CsCuHfTe3 (0 1 0) in Cmcm, orthorhombic
functional: r²SCAN+rVV10
surface energy: 0.34 J/m2

RbNbO3 in R3m
functional: r2SCAN
formation energy: -2.71 eV/atom

AuP5O13 in Pc, interstitial H
functional: r²SCAN+rVV10, against HSE06's band edges
formation energy of interstitial H⁺ at the valence-band top: -0.08 eV

SrLaAlGeO6 in F-43m
functional: HSE06
formation energy: -2.87 eV/atom

Mn3Fe9Si4 (1 2 4) in Amm2, orthorhombic
functional: r2SCAN
surface energy: 1.78 J/m2

GaSCl in R3m, rhombohedral
functional: HSE06+D3
calculated least direct gap: 3.96 eV
calculated band gap with spin-orbit coupling: 3.91 eV
density: 3.32 g/cm³
energy above competing phases: -21 meV/atom

NaYb2Ta7C8 in P-3m1, trigonal, nonmagnetic calculation
functional: r2SCAN
formation energy: -0.56 eV/atom

ZrRh3Au2 in P-3m1, trigonal, compare: mixture
functional: RPBE against the same mixture relaxed again
energy in RPBE above the mixture of its competing phases: 31 meV per atom

CuZn7Ge8N16 in P1
functional: r2SCAN
remark: the magnetic order is undecided
magnetic moment: 0.03 μB/atom

PbPrO in P4/nmm, tetragonal
functional: r2SCAN
formation energy: -2.23 eV/atom

BaPa2Re2N8 in Pmma, orthorhombic
functional: r²SCAN+rVV10
calculated band gap: 0.00 eV

ThMo2O8 in P2_12_12_1, orthorhombic
functional: r2SCAN
calculated band gap: 4.09 eV